DFT results

PBEsol gives Li in Fm-3m a calculated VBM–CBM gap of 0.00 eV. Measurements on Li (bcc, Im-3m) find a band gap of 0 eV (a metal, no gap).

WC gives LaPdP (lanthanum palladium phosphide) in P6$_{3}$/mmc, No. 194 a mean atomic volume of 20.7 Å^3/atom.

r²SCAN+D3(BJ)-ATM predicts that NaIrS$_{2}$ (sodium iridium sulfide) in P$\bar{3}$m1, No. 164 has a direction-averaged hole mass m$_{h}$ (harmonic mean) of 0.902 m0.

PET-OMAD-S (machine-learned potential) gives Y$_{3}$Zr$_{2}$N$_{4}$ (yttrium zirconium nitride) in P$\bar{3}$m1, No. 164 an elastic constant C$_{11}$ of 284.3 GPa, an elastic constant C$_{12}$ of 70.66 GPa, an elastic constant C$_{13}$ of 54.31 GPa, an elastic constant C$_{33}$ of 198.4 GPa and an elastic constant C$_{44}$ of -7.18 GPa.

r²SCAN predicts that BaCu2S2 in I41/amd has a static dielectric constant of 11.6.

r²SCAN+D3(BJ) predicts that CsMgSbBr$_{6}$ in P312, No. 149 (at 1.5 GPa) has a ⟨ε$_{∞}$⟩ of 3.610, an orientationally averaged refractive index in the long-wavelength limit of 1.900 and a refractive index difference n$_{e}$ − n$_{o}$ of -0.129.

LDA gives ordered Cs$_{0.5}$K$_{0.5}$F in R$\bar{3}$m, No. 166 a formation energy of -2.86 eV/atom.

HSE06 predicts that cadmium gallium selenide in P$\bar{4}$2m, No. 111 has a lowest Γ-point phonon frequency excluding acoustic modes (imaginary reported as negative) of 61.16 cm-1.

HSE12 gives CdGaAlSSe$_{3}$ in P1, No. 1 (-2% biaxial strain in the (001) plane) (remark: without LO-TO splitting) an ω$_{max}$(Γ) of 428 cm-1.

LAK predicts that Pb$_{4}$Mg$_{2}$S$_{3}$Se$_{3}$ in C2/m, No. 12 (on the lattice of Pb4Cd2S3Se3) has a calculated direct gap E$_{g}$,dir of 1.455 eV.

PBEsol predicts that zinc silicon nitride in I$\bar{4}$2d, No. 122 (+3% biaxial strain in the (110) plane) has a calculated VBM–CBM gap of 2.91 eV.

HSE06 gives stannite-type Cu$_{2}$HgSnS$_{4}$ a formation energy of -0.39 eV/atom.

HSE12 predicts that Al$_{3}$NPAs in P3m1, No. 156 has a calculated direct gap E$_{g}$,dir of 0.473 eV and a direction-averaged hole mass m$_{h}$ (harmonic mean) of 0.297 m0.

HSE06 gives Ga$_{2}$ZnGeN$_{4}$ in I$\bar{4}$, No. 82 a mean atomic volume of 11.3 Å^3/atom.

vdW-DF gives ordered Sc$_{0.2}$In$_{0.8}$N in I$\bar{4}$m2, No. 119 a mean atomic volume of 16.7 Å^3/atom.

PET-OMat-S (machine-learned potential) predicts that ordered In$_{0.25}$Al$_{0.75}$Sb in P$\bar{4}$3m, No. 215 (at 3 GPa) has a mean atomic volume of 29.9 Å^3/atom.